DFT results

Within r²SCAN + SOC, Cd2GeSe4 in I-42m is found to have a spin-orbit-induced spin splitting in the valence band of 0.00 meV and a spin splitting Δ<sub>CB</sub> of 0.00 meV. C<sub>17</sub>H<sub>18</sub>FeO in #1 was studied in r²SCAN + SOC, where its spin-orbit-induced spin splitting in the valence band equals 0.00 meV and its spin splitting Δ<sub>CB</sub> equals 0.00 meV. Within r²SCAN + SOC, Rb<sub>2</sub>NaAlH<sub>6</sub> in #225 is found to have a spin-orbit-induced spin splitting in the valence band of 0.00 meV, a VB spin-splitting coefficient α of 0.00 eV Å, a spin splitting Δ<sub>CB</sub> of 0.00 meV and a k-linear conduction-band spin-splitting coefficient of 0.00 eV Å. Within r²SCAN + SOC, PbGe<sub>2</sub>O<sub>6</sub> in #162 is found to have a spin-orbit-induced spin splitting in the valence band of 0.00 meV, a VB spin-splitting coefficient α of 0.00 eV Å, a spin splitting Δ<sub>CB</sub> of 0.00 meV and a k-linear conduction-band spin-splitting coefficient of 0.00 eV Å.